According to transition-state theory on ωB97M-V//r2SCAN+rVV10, the reaction O-H* + Ru(chd)(CO)3 → O-Ru(CO)3(chd·H)* (Ru(chd)(CO)3 = tricarbonyl(1,3-cyclohexadiene)ruthenium) on SiOCH model surface of methylated a-SiO₂ (2.8 Si-CH₃/nm², 1.4 OH/nm²) (1.45 nm² supercell, gas pressure 10 Pa) (remark: r2SCAN+rVV10 missed its lab check on sticking probabilities; one patch of a glass that a learned potential made; the slab may have a lower form) has an activation energy for reaction out of the adsorbed state from the Arrhenius equation at 250 °C of 1.21 eV, a log10 of the forward rate constant from the adsorbed state (s⁻¹) at 250 °C of 0.1, a base-10 logarithm of the reverse rate coefficient in s⁻¹ at 250 °C of 3.8 and a log10 of the forward rate per site in s⁻¹ at 250 °C, ignoring the reverse reaction of -8.4.